With DFT (r2SCAN), we obtain for AuSr2O2Br in R-3m a volume of 23.2 Å³/atom.
Calculations on GaIn2AsSb2 in P3m1 (+0.75% biaxial strain in the (0001) plane) with SevenNet-0+D3(BJ) (machine-learned potential) yield a lowest optical phonon at the zone centre (negative if imaginary) of 21.18 cm⁻¹.
With DFT (PBEsol), we obtain for PtTiCa2O6 in I4/m (remark: doubtful) a mean electronic relative permittivity of 7.203 and a long-wavelength refractive index (mean over directions) of 2.684.
With PET-MAD-S 1.6+D3(BJ) (machine-learned potential), we obtain for BSe in R-3m (+0.8% biaxial strain in the (0001) plane) a volume of 15.8 Å³/atom.
With r²SCAN+D3(BJ)-ATM, we obtain for ordered Ga0.5Al0.5Sb in Pmm2 (remark: without LO-TO splitting) a highest zone-center phonon frequency of 334 cm-1.
Calculations on InGa2AlN2As2 in Cm with SevenNet-0 (machine-learned potential) (remark: doubtful: it relaxed to a cell whose proportions differ from the given one's by over 8%) yield a volume of 17.9 Å³/atom.
Calculations on Zn2Zr2CdMg in Imma with AM05 yield a computed band gap of 0.00 eV.
With DFT (r2SCAN), we obtain for TiCrC2 in R3m a density of 5.586 g/cm³, a mean distance to the nearest neighbour of 2.051 Å, a lattice constant a of 2.916 Å, a lattice constant c of 15.00 Å and a mean distance from the Cr site to its 6 nearest neighbours of 2.048 Å.
With DFT (r2SCAN), we obtain for BaSrAg4 in Immm (on the lattice of BaSrCu4) (remark: without LO-TO splitting) a highest zone-center phonon frequency of 254 cm-1.
With rSCAN, we obtain for Sc2GaAl3 in R-3m a computed band gap of 0.00 eV.
Calculations on Bi2RbCsF8 in C2 with SevenNet-l3i5+D3(BJ) (machine-learned potential) yield a lowest optical phonon at the zone centre (negative if imaginary) of 34.08 cm⁻¹.
With DFT (r2SCAN), we obtain for ordered In0.6Al0.4As in R3m a lattice constant a of 4.194 Å, a lattice constant c of 51.52 Å, a density of 4.906 g/cm³, a mean distance to the nearest neighbour of 2.538 Å, a shortest distance from Al to its first shell of neighbours of 2.447 Å and a longest distance from Al to its first shell of neighbours of 2.533 Å.
With hybrid DFT (HSE06), we obtain for Sc2KF7 in Cmmm a computed band gap of 8.32 eV.
Calculations on Al2GaBP4 in Pmm2 (at 3 GPa) with GFN1-xTB (tight binding) yield a volume of 18.5 Å³/atom.
Calculations on ordered ZnS0.5Se0.5 in R3m (+1% biaxial strain in the (0001) plane) with DFT (r2SCAN) yield an energy relative to the unstrained cell of 1.761 meV/atom and a mean in-plane stress, positive in tension of 1.447 GPa.
With TM, we obtain for CdBe4Te5 in I-4m2 a computed smallest direct gap of 1.732 eV.
With MACE-MPA-0 (machine-learned potential), we obtain for Mg2K2Si2O7 in P-31m a formation energy of -2.71 eV/atom.
With r²SCAN+D3(BJ), we obtain for PF3 in Ama2 (at 2 GPa) (remark: doubtful) a volume of 14.6 Å³/atom.
With DFT (r2SCAN), we obtain for Zn4SSe2Te in Pmm2 (+2.4% shear strain between [100] and [010]) (remark: without LO-TO splitting) a highest zone-center phonon frequency of 288 cm-1.
Calculations on BiRuZrLi in F-43m with DD-r²SCANH yield a computed smallest direct gap of 1.492 eV.
With DFT (LDA), we obtain for Cd3ZnTe4 in Cm a volume of 31.0 Å³/atom.
With PBEsol+DMFT, we obtain for Li2MnSnSe4 in I-4 (+3% biaxial strain in the (001) plane) a largest lasting moment of a d shell in the paramagnet of 4.811 μB and a largest instantaneous moment of a d shell of 4.831 μB.
With PBEsol+U, we obtain for InPd2Gd in Immm a density of states within about 0.4 eV of the Fermi level of 0.564 states/eV per atom, a spin polarisation near the Fermi level of 2.50 % and a largest spin moment on one atom of 6.930 μB.
Calculations on ZnCd4Mg2S7 in R3m with DFT (PBEsol) yield a mean electron effective mass of 0.17 m_e.